* Lu3GaN (Pm-3m, No. 221): r2SCAN resistivity ρ at 300 K 25 μΩ cm